Simulation summary

| Crystal | Space group | Theory | Result |
|---|---|---|---|
| Y₃Ni₂O₆ | I4/mmm, #139 | r2SCAN | elastic constant C33 271.8 GPa; elastic constant C44 18.01 GPa; Poisson's ratio (Voigt–Reuss–Hill average) 0.344 |
| NbTiN | P4/nmm, #129 | PBEsol | elastic constant C33 264.2 GPa; elastic constant C44 68.20 GPa; directionally averaged bare plasma frequency 5.188 eV; in-plane Drude plasma frequency 6.238 eV; unscreened plasma frequency along c 1.711 eV; orientation-averaged ρλ product 12.65 10⁻¹⁶ Ω m² |
| ScAu3Al2 | P4/mmm | PBEsol | elastic constant C33 181.0 GPa; elastic constant C44 43.87 GPa; directionally averaged bare plasma frequency 6.261 eV; in-plane Drude plasma frequency 6.694 eV; unscreened plasma frequency along c 5.290 eV; orientation-averaged ρλ product 11.17 10⁻¹⁶ Ω m² |
| LaRh₂Si₂N | I4/mmm, #139 | PBEsol | elastic constant C33 348.8 GPa; elastic constant C44 69.93 GPa; directionally averaged bare plasma frequency 4.269 eV; in-plane Drude plasma frequency 4.144 eV; unscreened plasma frequency along c 4.509 eV; orientation-averaged ρλ product 15.08 10⁻¹⁶ Ω m² |
| YCuGe | P6₃mc, #186 | PBEsol | elastic constant C33 93.67 GPa; elastic constant C44 76.12 GPa; Poisson's ratio (Voigt–Reuss–Hill average) 0.241; vL (polycrystal) 5.064 km/s; aggregate shear-wave velocity VS 2.958 km/s; θD^el 370.5 K |
| ordered AlP₀.₄As₀.₂Sb₀.₄ | I4̄m2, #119 | GAM | elastic constant C33 98.45 GPa; elastic constant C44 48.43 GPa; Poisson's ratio (Voigt–Reuss–Hill average) 0.233; hardness (Vickers, empirical estimate) 6.006 GPa; vL (polycrystal) 5.767 km/s; aggregate shear-wave velocity VS 3.403 km/s |
| Y3PdZn2 | P4/mmm | PBEsol | elastic constant C33 109.0 GPa; elastic constant C44 41.93 GPa; Poisson's ratio (Voigt–Reuss–Hill average) 0.289; vL (polycrystal) 4.405 km/s; aggregate shear-wave velocity VS 2.398 km/s; θD^el 286.9 K |
| ordered Hf₀.₅Zr₀.₅S₁.₅Te₀.₅ | P3m1, #156 | rVV10 | elastic constant C33 43.34 GPa; elastic constant C44 9.87 GPa; Poisson's ratio (Voigt–Reuss–Hill average) 0.248 |
| InB₃P₃Sb | R3m, #160 | PBEsol | elastic constant C33 255.5 GPa; elastic constant C44 36.81 GPa; Poisson's ratio (Voigt–Reuss–Hill average) 0.288; hardness (Vickers, empirical estimate) 7.507 GPa; vL (polycrystal) 5.974 km/s; aggregate shear-wave velocity VS 3.258 km/s |
| Ba₄Zn | I4/mmm, #139 | HSE06 | elastic constant C33 14.95 GPa; elastic constant C44 6.65 GPa; Poisson's ratio (Voigt–Reuss–Hill average) 0.239; vL (polycrystal) 2.260 km/s; aggregate shear-wave velocity VS 1.323 km/s; θD^el 115.7 K |
| ordered Hf₀.₅Ti₀.₅B₂ | P6/mmm, #191 | PBEsol | elastic constant C33 471.6 GPa; elastic constant C44 275.1 GPa; Poisson's ratio (Voigt–Reuss–Hill average) 0.127; vL (polycrystal) 8.634 km/s; aggregate shear-wave velocity VS 5.643 km/s; θD^el 883.2 K |
| ZrAgZn₂ | P4/mmm, #123 | PBEsol | elastic constant C33 119.5 GPa; elastic constant C44 77.86 GPa; directionally averaged bare plasma frequency 4.550 eV; in-plane Drude plasma frequency 4.057 eV; unscreened plasma frequency along c 5.402 eV; orientation-averaged ρλ product 10.81 10⁻¹⁶ Ω m² |
| Rb₂SrMgSb₂ | P4̄m2, #115 | PBEsol | elastic constant C33 31.38 GPa; elastic constant C44 7.35 GPa; Poisson's ratio (Voigt–Reuss–Hill average) 0.276; vL (polycrystal) 2.977 km/s; aggregate shear-wave velocity VS 1.656 km/s; θD^el 162.6 K |
| K₄TlF₅ | I4, #79 | PBEsol | elastic constant C33 68.06 GPa; elastic constant C44 12.66 GPa; Poisson's ratio (Voigt–Reuss–Hill average) 0.288; vL (polycrystal) 3.795 km/s; aggregate shear-wave velocity VS 2.070 km/s; θD^el 256.6 K |
| ordered Al₁.₅Ga₀.₅S₁.₅Se₁.₅ | R3, #146 | PBEsol | elastic constant C33 156.7 GPa; elastic constant C44 37.70 GPa; Poisson's ratio (Voigt–Reuss–Hill average) 0.289; vL (polycrystal) 5.849 km/s; aggregate shear-wave velocity VS 3.185 km/s; θD^el 397.2 K |
| GaBP₂ | P4̄m2, #115 | PBEsol | elastic constant C33 228.3 GPa; elastic constant C44 100.4 GPa; Poisson's ratio (Voigt–Reuss–Hill average) 0.212; hardness (Vickers, empirical estimate) 12.65 GPa; vL (polycrystal) 7.742 km/s; aggregate shear-wave velocity VS 4.680 km/s |